Simulation summary

According to r²SCAN+U, V4CaO10 in Pmm2, No. 25 has a mean phonon frequency (Ca) of 209 cm-1 and a mean phonon frequency (V) of 366 cm-1.
According to r²SCAN + SOC, SnCo3Sc2 in P63/mmc, No. 194 has an orbital moments (spins along c, Sc) of -0.008 μB and an orbital moments (spins along a, Sc) of -0.019 μB.
According to r²SCAN + SOC, BaTeS3 in Pnma, No. 62 has a undoped Seebeck coefficient (900 K) of -42 μV/K.
At the DFT (r2SCAN) level, AlGa2N3 in Imm2, No. 44 shows a refractive indices for light polarised (along a) of 2.242, a refractive indices for light polarised (along b) of 2.241 and a refractive indices for light polarised (along c) of 2.238.